| Compound | Space group | Case | Theory | Remark | Result |
|---|---|---|---|---|---|
| Si2H6* → SiH3SiH2* + H* on Co/Si-terminated CoSi(100) with 3.2 Me-amd per nm² | - | 1.56 nm² cell, Me-amd: N,N'-dimethylacetamidinate | rev-vdW-DF2 | not checked against measurements; it may split as it lands; the layer rearranges into a lower form than its reference; the layer has a lower arrangement that the search missed | reaction energy relative to isolated adsorbed species, without coadsorbate interactions -0.03 eV |
| hexagonal Ta2AlC | P6_3/mmc | Mn diffusion by exchange with a vacancy, substituting for Al, as a complex with a vacant Al site | r2SCAN | this method missed its lab check | extrinsic diffusion activation energy (fixed vacancy concentration) 1.00 eV |
| amorphous ternary oxide containing gallium and zinc in a mole ratio of 5 to 1 | - | O atom (bonded to 3 Ga; to 4 Ga without the defect; 2.64 Å from the defect) at an O vacancy holding two H (charge +2; as one H on metal and a hydroxyl; the missing O was bonded to 3 Ga; nearest metals Ga at 1.6 Å, Ga at 2.6 Å, Ga at 3.0 Å, Ga at 3.3 Å and Ga at 3.3 Å) | r2SCAN | not checked against measurements; a learned potential made the glass; without the cell's charged background, about 0.2 eV higher per unit of positive charge; with the core hole its sign may differ | ΔE_B(O 1s, initial state) with respect to the pristine-film O average 0.74 eV; change in the atom's initial-state O 1s binding energy on introducing the defect -0.04 eV |
| one nickel atom adsorbed on the bare (001) face of β-phase Mo2N | - | - | rev-vdW-DF2 | - | nearest-neighbor N distance at the saddle point of the minimum-barrier hop 1.82 Å; h_TS of the easiest hop (zero at the clean surface's outermost atom) 1.50 Å; Bader charge at the transition state for the most favourable hop -0.03 e; magnitude of the adatom's Hirshfeld spin moment at the transition state of the lowest-barrier hop 0.00 μ_B |
| diamond-cubic Ge | Fd-3m | Te on Ge's site, charge +1, 1 unpaired electron | r2SCAN | sensitive to a small gap between the defect's levels | smallest eigenvalue of the on-site force-constant matrix of Te 7.3 eV/Å²; on-site IFC of Te (intermediate axis) 7.3 eV/Å²; maximum principal value of the onsite force-constant tensor Φ_ii of the tellurium atom 7.6 eV/Å² |
| gaseous Sn(NMe2)4 | - | name: tetrakis(dimethylamido)tin (TDMASn) | G0W0@ωB97X-D3(BJ)//ωB97X-D3(BJ) | not checked against measurements | IE of occupied level 14, numbered from the top with degenerate levels merged 17.1 eV; IE of occupied level 15, numbered from the top with degenerate levels merged 19.8 eV; IE of occupied level 16, numbered from the top with degenerate levels merged 20.4 eV; IE of occupied level 17, numbered from the top with degenerate levels merged 22.7 eV; IE of occupied level 18, numbered from the top with degenerate levels merged 27.2 eV |
| monoclinic HfO2(001) after fluorination, with 7.6 F atoms/nm² in bridge sites | - | surface F atom (bonded to 2 Hf, and to Hf of the adsorbate; level with the adsorbate-free surface's top heavy atom) beside intact adsorbed HfCp(NMe2)3, coverage = 0.95/nm2 | HSE06 ΔSCF on r2SCAN+rVV10 geometries | its lab check passed, but had no case like this; one of several forms of this termination; the surface is metastable, as it has a lower form | F 1s core-level binding energy (CLBE, from the surface's pre-adsorption vacuum level, aligned to one measured peak) 691.36 eV |
| the gas-phase ligand exchange WBr5 + SiCl4 → WBr4Cl + SiBrCl3 | - | - | ωB97M-V//ωB97X-D3(BJ) | not checked against measurements; strong spin-orbit coupling is left out | Δ‡H at 298 K (doublet PES, referenced to separated reactants) 89.9 kJ/mol |